Formula	Case	Functional	Remark	¹⁷O NMR quadrupolar coupling parameter C_Q [MHz]
amorphous In-Ga-O with In:Ga = 1:5	O atom (bonded to 1 In and 2 Ga; 2.70 Å from the defect) at an O vacancy (charge +2; the missing O was bonded to 4 Ga; nearest metals Ga at 2.2 Å, Ga at 2.2 Å, Ga at 2.5 Å, Ga at 2.7 Å and Ga at 3.5 Å)	HSE06 on r2SCAN geometries	such values missed their lab check; a learned potential made the glass	4.79